Computed values

| Crystal | Symmetry | System | Theory | Remark | Result |
|---|---|---|---|---|---|
| wurtzite ZnO | - | Na-S pair (Na$_{Zn}$–S$_{O}$), charge 0, spin 1/2, about C3v symmetry, nucleus: Zn with 4 O at 1.96 to 1.98 Å, 4.58 Å from the atom with the most spin, mean of 6 alike | DFT-HSE06 | this charge is never the stable one | C$_{Q}$(⁶⁷Zn) 3.62 MHz; electric field gradient asymmetry parameter 0.57; ∫(ρ↑ − ρ↓) dV over the atom's Voronoi cell 0.001 electrons; N$_{d}$↑ − N$_{d}$↓ in the atom's PAW sphere 0.002 electrons |
| α-Al$_{2}$O$_{3}$ | R$\bar{3}$c, No. 167 | Zn-H pair (Zn$_{Al}$–H$_{i}$), charge +1, spin 1/2, about C1 symmetry, nucleus: Zn with 4 O at 1.83 to 2.23 Å and 1 H at 2.03 Å, part of the defect, 2.59 Å from the atom with the most spin | DFT-HSE06 | - | C$_{Q}$(⁶⁷Zn) 46.9 MHz; electric field gradient asymmetry parameter 0.59; ∫(ρ↑ − ρ↓) dV over the atom's Voronoi cell 0.008 electrons; local s-channel spin population (PAW-sphere projection) -0.002 electrons; p-orbital spin population in the atom's PAW sphere -0.003 electrons; N$_{d}$↑ − N$_{d}$↓ in the atom's PAW sphere 0.012 electrons |